Calculated properties

BaGe3Rh6Si [P-6m2] / r²SCAN / unscreened plasma energy of free electrons 3.09 eV / least unscreened plasma energy over polarisations 3.01 eV / lowest plasmon 17.43 eV / sunlight absorbed by an opaque piece 44 % / daylight through a 10 nm film 22 % / width of hyperbolic range 0.00 eV
AlFe8Nb2Ta [P3m1] / r²SCAN / log moment slope with log volume 1.39 / hydrostatic bulk modulus 168 GPa
AmO12P4Tl2 [I-4] / r2SCAN shifted to the HSE06 gap / refractive index at long wavelengths 1.87 / electronic permittivity 3.49 / refractive index at 589 nm 1.77 / birefringence at long wavelengths 0.046 / birefringence at 589 nm 0.047 / onset of direct absorption at 1 per μm 1.40 eV
Sr3Al2Ge2 [Immm] / r²SCAN / states at the Fermi level per eV per atom of its element (Sr 4d) 0.35 / states at the Fermi level per eV per atom of its element (Al 3p) 0.20 / states at the Fermi level per eV per atom of its element (Ge 4s) 0.002 / states at the Fermi level per eV per atom of its element (Ge 4p) 0.13
CdFrSbTe3 [P2_1/m] / r2SCAN+rVV10 / volume 39.4 Å³/atom
BaRhSn3 [I4mm] / r²SCAN / interband ε2 (3 eV) 12 / interband ε2 (5 eV) 7.7
BaBON [P21/c] / r2SCAN shifted to the HSE06 gap / refractive index at long wavelengths 1.92 / electronic permittivity 3.68 / refractive index at 589 nm 1.96 / birefringence at long wavelengths 0.066 / birefringence at 589 nm 0.074 / Abbe number 34
KGdTe4 [P4/nbm] / r2SCAN+rVV10 / shear modulus 19.9 GPa / Young's modulus 49.1 GPa / Poisson ratio 0.23 / density 5.79 g/cm³ / hydrostatic bulk modulus 28.0 GPa / universal anisotropy index 1.5